According to DFT-r2SCAN, C on O's site in MgZnO2 (Pmc21) (an ordered alloy, on the 2a site with 2 Mg + 2 Zn neighbours at a mean 1.98 Å) has a Q_Bader(C), q = +6 of 2.32 e, a Q_Bader(C), q = +4 of 1.24 e, a Q_Bader(C), q = +3 of 1.24 e, a Q_Bader(C), q = +2 of 1.17 e, a Q_Bader(C), q = 0 of -1.28 e and a Q_Bader(C), q = -1 of -1.70 e.